Computed values

r2SCAN meta-GGA gives F₆MnPd in R-3 a shear modulus of 29 GPa and a Young's modulus of 71 GPa. r2SCAN meta-GGA predicts that InSbSe in C2/m has a shear modulus of 11 GPa and a Young's modulus of 29 GPa. r²SCAN+U predicts that V3O6(AsO4) in P-4m2 has a shear modulus of 34 GPa and a Young's modulus of 83 GPa. r2SCAN meta-GGA predicts that BaPo in Fm-3m has a shear modulus of 16 GPa and a Young's modulus of 41 GPa. r2SCAN meta-GGA predicts that CaO₆Pt₃ in Cmmm has a shear modulus of 73 GPa and a Young's modulus of 195 GPa. r2SCAN meta-GGA predicts that GePdSc in P-62m has a shear modulus of 61 GPa and a Young's modulus of 159 GPa. r2SCAN meta-GGA gives BaMgIn3 in I-4m2 a shear modulus of 28 GPa and a Young's modulus of 68 GPa. r2SCAN meta-GGA gives AgCd2AlS4 in Pmn21 a shear modulus of 19 GPa and a Young's modulus of 51 GPa.